Calculated properties

Formula & Case & Functional & Remark & E_B(Cu 2p3/2) (E_F = 0, calibrated to one experimental line) [eV] & Cu 2p3/2 core-level shift with respect to the substrate line [eV] & Cu 2p3/2 BE shift from the substrate line (initial-state part only) [eV] & Cu 2p3/2 core-level shift from the substrate line (final-state part only) [eV] \\
\hline
bare Cu(111) & surface Cu atom (bonded to 9 Cu, and to N of the adsorbate; 0.3 Å above the adsorbate-free surface's top heavy atom; Cu-Cu 2.52 to 2.71 Å, Cu-adsorbate N 2.34 Å) beside intact adsorbed W(NtBu)2(NMe2)2, coverage 0.67 per nm² & r2SCAN ΔSCF on r2SCAN+rVV10 geometries & its lab check passed, but had no case like this & 932.54 & -0.26 & -0.33 & 0.07 \\